With DFT-r2SCAN, we obtain for the 119Sn Mössbauer spectrum of Eu5Sn3S12 [Pmc21] an average isomer shift relative to CaSnO3 or SnO2 of 1.19 mm/s.